DFT results

HSE06 gives monoclinic titanium tin oxide (Ti3SnO8) (P2) an electron Fermi-surface complexity factor calculated with the HSE06 hybrid functional of 1.2, a minimum eigenvalue of the electron effective mass tensor at the HSE06 level of 0.85 m_e, a HSE06 electron effective mass along the heaviest direction of 3.33 m_e, a minimum vertical separation between the two lowest conduction bands near the CBM (HSE06) of 0.39 eV, an assured electron Fermi-surface complexity factor N_v*K* at the HSE06 level of 1.2 and an assured DOS mass m_d* for electrons from HSE06 of 1.64 m_e.